Hf6NiTe2 in P-62m / r2SCAN / nearest neighbours (Hf–Ni): 2.57 Å / nearest neighbours (Hf–Te): 2.95 Å
CdSnBi2 in Fm-3m / r2SCAN+rVV10 / nearest neighbours (Cd–Bi): 3.31 Å / nearest neighbours (Sn–Bi): 3.31 Å
Rb2Nb6VCl18 in R-3 / r2SCAN+U / nearest neighbours (Nb–Cl): 2.45 Å / nearest neighbours (V–Cl): 2.56 Å / nearest neighbours (Rb–Cl): 3.48 Å
CsCaUBr6 in P-31c / r2SCAN+U / nearest neighbours (Ca–Br): 2.90 Å / nearest neighbours (U–Br): 2.93 Å / nearest neighbours (Cs–Br): 3.65 Å
TiIrAuZn in P4mm / r2SCAN / nearest neighbours (Ti–Ir): 2.61 Å / nearest neighbours (Ir–Zn): 2.67 Å / nearest neighbours (Au–Zn): 2.75 Å
Li2TlMnCl6 in P-1 / r2SCAN+U+rVV10 / nearest neighbours (Mn–Cl): 2.33 Å / nearest neighbours (Li–Cl): 2.41 Å / nearest neighbours (Tl–Cl): 3.12 Å
Ba2MgIn2Sb4 in C2/m / r2SCAN+rVV10 / nearest neighbours (In–Sb): 2.85 Å / nearest neighbours (Mg–Sb): 3.13 Å / nearest neighbours (Ba–Sb): 3.44 Å
Pb2SnCl6 in P42/mnm / r2SCAN+rVV10 / nearest neighbours (Sn–Cl): 2.81 Å / nearest neighbours (Pb–Cl): 2.86 Å
Tl5Nb2S4Cl9 in Immm / r2SCAN+rVV10 / nearest neighbours (S–S): 2.01 Å / nearest neighbours (Nb–S): 2.50 Å / nearest neighbours (Nb–Cl): 2.53 Å / nearest neighbours (Tl–Cl): 3.09 Å
Yb2Pd6In13 in C2/m / r2SCAN / nearest neighbours (Pd–In): 2.67 Å / nearest neighbours (Yb–In): 3.23 Å
BaSrYBiO6 in F-43m / r2SCAN / nearest neighbours (Bi–O): 2.08 Å / nearest neighbours (Y–O): 2.20 Å / nearest neighbours (Ba–O): 3.02 Å / nearest neighbours (Sr–O): 3.02 Å
Y5CoAg4 in P4/mmm / r2SCAN / nearest neighbours (Y–Co): 3.00 Å / nearest neighbours (Y–Ag): 3.12 Å
FeAsSe in Pmn21 / r2SCAN / nearest neighbours (Fe–As): 2.34 Å / nearest neighbours (Fe–Se): 2.37 Å
Mg2Ga6Al in Amm2 / r2SCAN / nearest neighbours (Ga–Ga): 2.62 Å / nearest neighbours (Ga–Al): 2.75 Å / nearest neighbours (Mg–Ga): 2.80 Å
NaAgGa2S4 in I-4 / r2SCAN / nearest neighbours (Ga–S): 2.28 Å / nearest neighbours (Ag–S): 2.60 Å / nearest neighbours (Na–S): 2.69 Å
Cu3InTe4 in P-4m2 / r2SCAN+rVV10 / nearest neighbours (Cu–Te): 2.53 Å / nearest neighbours (In–Te): 2.80 Å
V6InGe in Pm-3 / r2SCAN / nearest neighbours (V–V): 2.38 Å / nearest neighbours (V–Ge): 2.73 Å / nearest neighbours (V–In): 2.77 Å
YFe4B in P6/mmm / r2SCAN / nearest neighbours (Fe–B): 2.11 Å / nearest neighbours (Fe–Fe): 2.49 Å / nearest neighbours (Y–B): 2.93 Å / nearest neighbours (Y–Fe): 2.93 Å
Mg4PdPt2Ag in R-3m / r2SCAN / nearest neighbours (Mg–Pd): 2.70 Å / nearest neighbours (Mg–Pt): 2.72 Å / nearest neighbours (Mg–Ag): 2.77 Å
Ni3InSn5 in P6/mmm / r2SCAN / nearest neighbours (Ni–Ni): 2.59 Å / nearest neighbours (Ni–Sn): 2.59 Å / nearest neighbours (In–Sn): 3.47 Å
ScCoAsH in P4/nmm / r2SCAN / nearest neighbours (Sc–H): 2.17 Å / nearest neighbours (Co–As): 2.30 Å
orthorhombic TiNiSi in Pnma / r2SCAN / nearest neighbours (Ni–Si): 2.29 Å / nearest neighbours (Ti–Si): 2.57 Å
LaCe3Ti4O12 in Pm / r2SCAN+U / nearest neighbours (Ti–O): 2.03 Å / nearest neighbours (Ce–O): 2.37 Å / nearest neighbours (La–O): 2.40 Å
EuY(BO3)2 in R-3 / r2SCAN / nearest neighbours (B–O): 1.38 Å / nearest neighbours (Y–O): 2.28 Å / nearest neighbours (Eu–O): 2.35 Å